First-principles data

We ran r2SCAN+rVV10 on tetragonal CS2 [P4_2/mnm] (+2.25% biaxial strain in the (001) plane, other dimensions held) (remark: doubtful) and found that its mean electron mass is 1.49 m_e.

When tetragonal CaTiO3 [I4/mcm] (-2.25% uniaxial strain along [001]) is calculated with r2SCAN (remark: doubtful), the mean electron mass is 0.79 m_e.

When tetragonal ordered Ba0.5Sr0.5Cl2 [P4/mmm] is calculated with GAM, the mean electron mass is 0.46 m_e.

When orthorhombic CuSiO3 [Pmma] is calculated with r2SCAN+D3(BJ) (remark: not the ground state; doubtful), the mean electron mass is 2.50 m_e.